Calculated properties

When Sn13Co4Na3 (space group Pm-3n) (double counting: fixed, bands: pbesol, kelvin: 600) is calculated with PBEsol+DMFT at 600 K with a fixed double counting, paramagnetic, the gap in the paramagnetic DMFT spectral function is 0.0 eV, the DMFT mass enhancement is 1.16, the linear specific-heat coefficient γ (DMFT, per f.u.) is 29.6 mJ/(mol K²), the maximum single-axis long-lived local moment of the paramagnetic phase from DMFT is 0.13 Bohr magnetons and the maximum instantaneous local moment along a single axis (DMFT) is 1.36 Bohr magnetons.
When Mn2LaGe2 (space group I4/mmm) is calculated with r²SCAN, the bulk modulus is 79 GPa.
We ran r2SCAN+U on NiCuO2 (space group C2/m) and found that its density ρ is 6.65 g/cm^3.
We ran r²SCAN on Nb2MnN3 (space group Pca21) and found that its mean atomic volume is 11.1 Å3/atom.
When MoNb7Ti2Te12S4 (space group P-6m2) is calculated with r²SCAN, the mean atomic volume is 25.0 Å3/atom.
We ran r²SCAN on V5Ga2P (space group I4/mcm) (remark: the magnetic order is undecided) and found that its max. atomic moment is 0.44 Bohr magnetons, its saturation magnetic polarisation Js is 0.00 T, its Fermi-level spin polarization magnitude is 0.00 % and its energy of the lowest non-ferromagnetic order relative to the ferromagnetic state is -1 meV per magnetic atom.
We ran PBEsol+DMFT at 600 K on V2Tl2O7 (space group Fd-3m) (double counting: following, bands: pbesol, kelvin: 600) and found that its magnetic-ion contribution to the states at the poorer edge of the DMFT gap (0 if there is no gap or a wide band sets it) is 0.00 % and its quasiparticle residue from DMFT is 0.72.
When ordered Zr0.5Ti0.5O2 (space group C2/m) is calculated with r²SCAN, the mean atomic volume is 13.3 Å3/atom.
We ran r²SCAN on Co4Mn2Si (space group R-3m) and found that its calculated band gap is 0.00 eV.
We ran derived from r2SCAN and from AFQMC on cohesion (with the RPA's size correction) on B2CO (space group Pmn21) and found that its AFQMC cohesive energy per unit volume is 0.919 eV/Å³.
We ran r²SCAN on ScGaAl2O6 (space group Cm) and found that its mean atomic volume is 10.5 Å3/atom.
We ran r2SCAN+rVV10 on Cd3TeO6 (space group R-3) and found that its density ρ is 7.18 g/cm^3 and its cohesive energy Ec is 3.68 eV/atom.
When Co2Sb2O5 (space group I41/a) is calculated with r2SCAN+U+rVV10, the max. atomic moment is 2.57 Bohr magnetons, the saturation magnetic polarisation Js is 0.00 T and the energy of the lowest non-ferromagnetic order relative to the ferromagnetic state is -28.5 meV per magnetic atom.
When TiNiGeO5 (space group Cc) is calculated with r2SCAN+U, the max. atomic moment is 1.66 Bohr magnetons, the saturation magnetic polarisation Js is 0.00 T and the energy of the lowest non-ferromagnetic order relative to the ferromagnetic state is -0.6 meV per magnetic atom.
When Be4CuN3 (space group R-3m) is calculated with r²SCAN, the total magnetic moment per atom is 0.00 μ_B/atom.
We ran r²SCAN on AuPtHo (space group P-62m) and found that its mean atomic volume is 20.1 Å3/atom.
We ran r²SCAN on WZrN2(10-1) (space group P21/m) and found that its E_surf is 1.02 J/m².
When Sc3ZrN (space group P63/mmc) is calculated with r²SCAN, the heat of formation is -0.85 eV/atom.
We ran r²SCAN on Fe2Sr3B4C4AsP (space group Pcca) and found that its G is 76 GPa and its E is 183 GPa.
When FeAg2SbC2O4F12(211) (space group Cm) is calculated with r2SCAN+rVV10 (remark: may be polar), the E_surf is 0.31 J/m².
When Pd6LaSi3 (space group P4/mmm) is calculated with r²SCAN, the total magnetic moment per atom is 0.00 μ_B/atom.
We ran r2SCAN+U on V2TiO4 (space group P2/m) and found that its G is 92 GPa and its E is 226 GPa.
When Ga2B (space group Im-3) is calculated with r²SCAN, the total magnetic moment per atom is 0.00 μ_B/atom.
We ran r2SCAN+U+rVV10 on MnBr2 (space group P-3m1) and found that its bulk modulus is 29 GPa.